DFT results

With GGA-PBE, we obtain for ordered AlP0.5Sb0.5 (R3m, #160) (-0.8% (0001) biaxial strain) a V/N of 25 Å³ per atom.
With GGA-PBEsol, we obtain for WMoC (P3m1, #156) (-1.5% strain applied along the [1-100] axis) a lattice parameter a of 2.998 Å, a cell length c of 4.659 Å, a density ρ of 13.24 g/cm^3, a mean NN distance of 2.093 Å, a shortest Mo nearest-neighbour distance of 2.091 Å and a first-shell Mo bond distance (max.) of 2.102 Å.